DFT results

| Compound | Symmetry | Case | Functional | Result |
|---|---|---|---|---|
| BaSb2O6 | P-31m | - | HSE06+BSE | binding energy of the lowest direct exciton 0.693 eV; refractive index at 589 nm with excitons 1.941 |
| Zr₂CoSi₂ (010) | No. 12 | 7.7 Å film | PBEsol | density of states within about 0.2 eV of the Fermi level 0.973 states/eV per atom |
| Ta6Co7 | R-3m | (10-11) surface, 4.1 Å film | PBEsol | density of states within about 0.2 eV of the Fermi level 1.269 states/eV per atom |
| SrTcO3 | C2/m | (001) surface, 12.3 Å film | r2SCAN+D3(BJ)-ATM | surface energy 1.2 J/m2 |